DFT results

* ZnCu3 in Pmm2, No. 25: DFT (LDA) density of states within about 0.2 eV of the Fermi level 0.258 states/eV per atom, mean Fermi velocity 10.03 10⁵ m/s